Simulation summary

compound; case; functional; remark; density of states within about 0.4 eV of the Fermi level [states/eV per atom]
L12 NbRh3; Ta incorporated on the Rh sublattice (Ta_Rh), 3.7% Ta-doped; HSE06 hybrid DFT; doubtful: the cell isn't fully relaxed; 0.444